Simulation summary

Q: What does r²SCAN ΔSCF on r²SCAN+rVV10 geometries give for a surface Ga atom (bonded to 4 O, and to O of the adsorbate; 2.2 Å below the adsorbate-free surface's top heavy atom) beside intact adsorbed MoO2Cl2 on bare a-InGaZnO$_4$ (coverage 0.86 per nm²) (remark: its lab check passed, but had no case like this; one small patch, and a learned potential made the glass; partly dissociated, with a bond stretched by over 18%; its calibration, in a metal, may not carry over; at best metastable, as a reacted form is lower)?
A: The core-level Ga 2p3/2 binding energy (from the vacuum level of the adsorbate-free surface, calibrated to one measured line) is 1123.61 eV.

Q: What does PBEsol give for zinc blende Al0.75Sc0.25N with Zn on 6.25% of the cation sites and compensating vacancies on 2.08% of the N sites (stress-free, one quasi-random Al33Sc12Zn3N47 cell) (remark: not checked against measurements)?
A: The lattice constant a is 4.502 Å.

Task: estimate the optB88-vdW//r²SCAN+rVV10 result for TaCl5 adsorbed on Mo(110) (clean surface) (1.12 nm² cell) (remark: not checked against measurements).
Answer: molecular adsorption energy (negative if bound) -4.23 eV

Task: estimate the r²SCAN+rVV10 result for the band of the antisymmetric deformation of SiH3 bonded to Si (2 modes per cell) at the reacting site after the step SiH4(g) → SiH3* + H* (at the two atoms of one dimer (bare Si and bare Si)) on clean Si0.5Ge0.5(001)-2×1 (2.5 nm² cell) (remark: the product may have lower forms).
Answer: harmonic wavenumber (intensity-weighted mean) 934 cm-1 and harmonic wavenumber with D in place of H 670 cm-1

Q: What does r²SCAN+rVV10 give for N2O adsorbed on Si(111), with one CH3 on each top Si atom (coverage 0.87 per nm², intact) (remark: not checked against measurements; at best metastable, as a reacted form is lower in r2SCAN+rVV10)?
A: The adsorption energy (negative if bound) is -0.16 eV.

Task: estimate the HSE06 result for near-interface Sn_Ga plus H in an a-Al$_2$O$_3$/a-InGa$_3$Zn$_2$O$_8$ stack (6.3 Å into the amorphous InGa3Zn2O8 from interface 1) (remark: one site in one model; includes a wider rearrangement of the stack; its depth differs with its charge; not checked against measurements).
Answer: binding energy (positive if bound) relative to a free H atom (Fermi level at the VBM of amorphous InGa3Zn2O8) 5.71 eV, binding energy (positive if bound) relative to a free H atom (Fermi level at mid-gap of amorphous InGa3Zn2O8) 4.28 eV and binding energy (positive if bound) relative to a free H atom (Fermi level at the CBM of amorphous InGa3Zn2O8) 2.85 eV

Task: estimate the r²SCAN+rVV10//rev-vdW-DF2 result for the reaction HCOOH* → CHOH* + O* on Ru(0001) precovered with 1.3 PhEt per nm² (1.59 nm² cell, PhEt: ethylbenzene) (remark: the same calculation in rev-vdW-DF2 missed its lab check on clean surfaces' barriers).
Answer: activation barrier from the adsorbed reactant 0.42 eV

Q: What does HSE06 on r²SCAN geometries give for a Ga atom (bonded to 5 O; 3.89 Å from the defect) at an O vacancy holding one H (charge +1; as H on metal; the missing O was bonded to 3 Ga; nearest metals Ga at 1.8 Å, Ga at 1.9 Å, Ga at 2.4 Å, Ga at 3.3 Å and Ga at 3.6 Å) in amorphous Ga2O3 (remark: such values missed their lab check; a learned potential made the glass)?
A: The quadrupole coupling C_Q of ⁷¹Ga is -18.1 MHz.